When Sr2AuZn [P21/m] is calculated with DFT-r2SCAN, the C11 is 45.2 GPa, the C12 is 26.1 GPa, the C13 is 23.0 GPa, the C22 is 58.6 GPa, the C23 is 25.9 GPa and the C33 is 48.1 GPa. When Sc₅IrGa₄ [P4/mmm] is calculated with DFT-r2SCAN, the cell volume per atom is 18.2 A^3/atom. When CrAsTe [P213] is calculated with DFT-r2SCAN, the spontaneous magnetization is 0.54 T. When Rh₅ZnGa₆ [Immm] is calculated with DFT-r2SCAN, the Rh 4d orbital occupancy per atom is 8.4, the band center ε_4d − E_F of occupied Rh states is -3.00 eV, the Zn 3d orbital occupancy per atom is 9.9, the band center ε_3d − E_F of occupied Zn states is -7.95 eV, the Ga 4s orbital occupancy per atom is 1.0 and the band center ε_4s − E_F of occupied Ga states is -7.93 eV. When CoSc₂IO₈ [Cmmm] is calculated with DFT-r2SCAN, the m*_h,a is 3.8 mₑ, the effective mass of holes in the c direction is 13 mₑ and the m_h* along b is 17 mₑ. When SrPdPtSn2 [P4/nmm] is calculated with DFT-r2SCAN, the optical dielectric constant (real part, 633 nm) is -9.5 and the imaginary part of the relative permittivity at 633 nm is 11. When Ba₂Pt₆SnSi [C2/m] is calculated with DFT-r2SCAN, the C_abs/V of a small sphere in water (400–700 nm) is 17 μm²/μm³ and the C_abs/V of a small sphere in water (700–1350 nm) is 5.9 μm²/μm³. When C₁₃H₁₅Cl₂NO₂ [P1̄] is calculated with r2SCAN+rVV10, the closest H–O contact distance is 0.96 Å, the closest H–N contact distance is 1.04 Å, the closest C–H contact distance is 1.08 Å, the minimum C–C interatomic distance is 1.35 Å, the closest C–Cl contact distance is 1.73 Å and the closest H–Cl contact distance is 2.10 Å. We ran DFT-r2SCAN on Pd₃In₂As [Cmcm] and found that its As 4s orbital occupancy per atom is 1.6, its band center ε_4s − E_F of occupied As states is -11.72 eV, its As 4p orbital occupancy per atom is 3.5 and its band center ε_4p − E_F of occupied As states is -4.12 eV. When LaMg3In2 [C2/m] is calculated with DFT-r2SCAN, the closest Mg–In contact distance is 2.90 Å and the closest La–In contact distance is 3.39 Å. We ran DFT-r2SCAN on CsRb₃Tl₂Br₆ [C2/m] and found that its r²SCAN bandgap excluding SOC is 4.09 eV. When Na₃Y₃TeS₈ [R3̄m] is calculated with DFT-HSE06, the theoretical lowest direct bandgap is 2.65 eV, the theoretical E_g (with SOC) is 2.37 eV and the theoretical min. direct gap (incl. SOC) is 2.58 eV. When LiSr2CeSe4 [P2/m] is calculated with r2SCAN+rVV10, the electron effective mass m_n* (density of states) is 0.76 mₑ, the conduction-band effective DOS at 300 K is 1.7e+19 per cm³, the CB1–CB2 separation within the CBM spin channel is 0.39 eV, the valence band DOS mass is 18 mₑ, the valence band effective density of states N_v at 300 K is 1.9e+21 per cm³ and the energy separation to the next valence band of the same spin is 1.17 eV. We ran DFT-r2SCAN on CaBe2As2 [P-3m1] and found that its As 4s orbital occupancy per atom is 1.4, its centre of gravity of the occupied As 4s states with respect to the top of the valence band is -11.25 eV, its As 4p orbital occupancy per atom is 4.1 and its centre of gravity of the occupied As 4p states with respect to the top of the valence band is -3.13 eV. When Rb₃LiCo₂Br₈ [P3̄m1] is calculated with r2SCAN+U+rVV10, the electron effective mass m_n* (density of states) is 10 mₑ, the conduction-band effective DOS at 300 K is 8.2e+20 per cm³, the CB1–CB2 separation within the CBM spin channel is 0.05 eV, the hole effective mass is 5.5 mₑ, the valence band DOS mass is 7.7 mₑ and the valence band effective density of states N_v at 300 K is 5.3e+20 per cm³. We ran r2SCAN+SOC on CsAgCdBr₄ [P2₁/m] and found that its r2SCAN+SOC band gap is 2.57 eV.